First-principles data

formula	symmetry	case	theory	remark	ω_max(Γ) [cm^-1]
ordered Mg0.5Cd0.5O	R3m	-	r²SCAN	without LO-TO splitting	567
gold iridium sulfide AuIrS2	R-3m	-	PBEsol	without LO-TO splitting	462
VAsP	C2/m	-	PBEsol	without LO-TO splitting	392
Nb2PtAl3 intermetallic	Cmmm	-	r²SCAN	without LO-TO splitting	343
Au2In2TeSe3	C2	-	r²SCAN	without LO-TO splitting	223
CuAgZnGeS4	I-4	+1.12% shear strain between [110] and [001]	PET-OMAD-S (machine-learned potential)	without LO-TO splitting	357
lead selenide PbSe2	I4/mcm	-	SOGGA	without LO-TO splitting	262
ordered Zn0.25Hg0.75Te	Amm2	-	Stillinger-Weber (force field)	without LO-TO splitting	254